Calculated properties

[MACE-MPA-0+D3(BJ) (machine-learned potential)] As₂O₉S₂ in P2₁/c, at 2 gigapascals (remark: without LO-TO splitting): highest optical phonon frequency at Γ = 1222 cm⁻¹
[DFT-PBEsol] MnCo4MgAl2 in Pmmm (remark: without LO-TO splitting): highest optical phonon frequency at Γ = 413 cm⁻¹
[DFT-HSE06] AlC₂GeNb₄ in P6̄m2 (remark: without LO-TO splitting): highest optical phonon frequency at Γ = 643 cm⁻¹
[MACE-MPA-0 (machine-learned potential)] In2BiSe in R-3m (remark: without LO-TO splitting): highest optical phonon frequency at Γ = 102 cm⁻¹
[PET-MAD-S 1.6 (machine-learned potential)] BeCdPb₂Sn₄Te₈ in Fmmm (remark: without LO-TO splitting): highest optical phonon frequency at Γ = 214 cm⁻¹
[PET-OMat-S (machine-learned potential)] S₂SeTe₃Zn₆ in P3m1 (remark: without LO-TO splitting): highest optical phonon frequency at Γ = 303 cm⁻¹
[PET-MAD-S 1.6 (machine-learned potential)] ordered CdS₀.₇₅Te₀.₂₅ in Cmmm (remark: without LO-TO splitting): highest optical phonon frequency at Γ = 239 cm⁻¹
[PET-MAD-S 1.6+D3(BJ) (machine-learned potential)] C₇H₉N in C2/c, at 6 gigapascals (remark: without LO-TO splitting): highest optical phonon frequency at Γ = 3202 cm⁻¹
[PET-MAD-S 1.6 (machine-learned potential)] Ba₃Br₂Si in Immm (remark: without LO-TO splitting): highest optical phonon frequency at Γ = 204 cm⁻¹
[DFT-PBEsol] ordered Hg₀.₅Zn₀.₅S₀.₅Se₀.₅ in R3m, under biaxial strain of +3% in the (0001) plane, other dimensions fixed (remark: without LO-TO splitting): highest optical phonon frequency at Γ = 251 cm⁻¹
[vdW-DF2] BrCoTe in P3m1 (remark: without LO-TO splitting): highest optical phonon frequency at Γ = 234 cm⁻¹
[SevenNet-l3i5 (machine-learned potential)] ordered Cs₀.₇₅K₀.₂₅F in R3m (remark: without LO-TO splitting): highest optical phonon frequency at Γ = 148 cm⁻¹
[PET-OMat-S+D3(BJ) (machine-learned potential)] C₆H₂Br₂N₂O in P2₁2₁2₁, at 4 gigapascals (remark: without LO-TO splitting): highest optical phonon frequency at Γ = 3194 cm⁻¹
[DFT-PBEsol] AlBN2 in P3m1, +1.5% biaxial strain in the (0001) plane, other dimensions held (remark: without LO-TO splitting): highest optical phonon frequency at Γ = 1006 cm⁻¹
[PET-MAD-S 1.6 (machine-learned potential)] ordered Cs₀.₅Rb₀.₅BrF₂ in R3̄m (remark: without LO-TO splitting): highest optical phonon frequency at Γ = 470 cm⁻¹
[SevenNet-0 (machine-learned potential)] BaO₈Sb₂Si in C2/m (remark: without LO-TO splitting): highest optical phonon frequency at Γ = 827 cm⁻¹
[MACE-MPA-0 (machine-learned potential)] MnNbO₆Sr₂ in I4/m (remark: without LO-TO splitting): highest optical phonon frequency at Γ = 745 cm⁻¹
[SevenNet-0 (machine-learned potential)] Al₂Ga₃N₂P₃ in Cm (remark: without LO-TO splitting): highest optical phonon frequency at Γ = 514 cm⁻¹
[DFT-PBEsol] PuRu in Pm-3m, +0.8% uniaxial strain along [110] (remark: doubtful; without LO-TO splitting): highest optical phonon frequency at Γ = 124 cm⁻¹
[MACE-MPA-0 (machine-learned potential)] Au₂MnPd₆ in C2/m (remark: without LO-TO splitting): highest optical phonon frequency at Γ = 171 cm⁻¹
[DFT-PBEsol] Fe₂MnTi₃ in P4/mmm (remark: without LO-TO splitting): highest optical phonon frequency at Γ = 370 cm⁻¹
[DFT-HSE06] As₄CaLaNi₄ in P4/mmm (remark: without LO-TO splitting): highest optical phonon frequency at Γ = 242 cm⁻¹
[DFT-PBEsol] O₄Pb₂V in I4/mmm (remark: without LO-TO splitting): highest optical phonon frequency at Γ = 525 cm⁻¹
[MACE-MPA-0 (machine-learned potential)] FeIr₂W in P4/mmm (remark: without LO-TO splitting): highest optical phonon frequency at Γ = 211 cm⁻¹
[DFT-PBEsol] CoMoNbTi in P4mm (remark: without LO-TO splitting): highest optical phonon frequency at Γ = 306 cm⁻¹
[SevenNet-0 (machine-learned potential)] RhW₅ in P4/mmm (remark: without LO-TO splitting): highest optical phonon frequency at Γ = 168 cm⁻¹
[PET-OMat-S (machine-learned potential)] AlCd₇ in Fm3̄m (remark: without LO-TO splitting): highest optical phonon frequency at Γ = 154 cm⁻¹
[PET-OMat-S (machine-learned potential)] Al₄MnNi₂ in R3̄m (remark: without LO-TO splitting): highest optical phonon frequency at Γ = 359 cm⁻¹
[PET-OMAD-S (machine-learned potential)] Al₃Bi₃InP in Pmm2 (remark: without LO-TO splitting): highest optical phonon frequency at Γ = 366 cm⁻¹
[EAM (force field)] AuCu₃Pd₆ in C2 (remark: without LO-TO splitting): highest optical phonon frequency at Γ = 218 cm⁻¹
[SevenNet-0 (machine-learned potential)] Pb₃Pd₄Sr₂Zn in P4̄m2 (remark: without LO-TO splitting): highest optical phonon frequency at Γ = 145 cm⁻¹
[DFT-PBEsol] ordered Pb₂SnSe₂.₅Te₀.₅ in P3m1 (remark: without LO-TO splitting): highest optical phonon frequency at Γ = 152 cm⁻¹